{"compound": "junction between β-(Al0.25Ga0.75)2O3 and β-(Al0.75Ga0.25)2O3, coherently strained to (−201)-oriented β-(Al0.25Ga0.75)2O3", "method": "a dielectric-dependent hybrid + spin-orbit coupling", "barrier height for electrons going from β-(Al0.25Ga0.75)2O3 to β-(Al0.75Ga0.25)2O3 [eV]": 0.887, "calculated band gap of β-(Al0.25Ga0.75)2O3 [eV]": 5.55, "calculated band gap of β-(Al0.75Ga0.25)2O3 [eV]": 6.79}
{"compound": "hexagonal boron nitride (0001)/monoclinic gallium oxide (100)", "method": "r2SCAN+rVV10 with HSE06 band edges", "barrier height for holes going from BN to Ga2O3 [eV]": 1.41, "barrier height for electrons going from Ga2O3 to BN [eV]": 2.76}
{"compound": "strontium titanate (100)/strontium orthotitanate (001), coincidence cell 2", "method": "r2SCAN+rVV10 with HSE06 band edges", "barrier height for holes going from SrTiO3 to Sr2TiO4 [eV]": 0.238, "barrier height for electrons going from Sr2TiO4 to SrTiO3 [eV]": 0.0386}
{"compound": "dititanium oxide (01-11)/lithium phosphide (10-10) stack", "method": "r2SCAN+rVV10", "shortest film–substrate distance [Å]": 1.92, "interface dipole Δ [eV]": 1.65}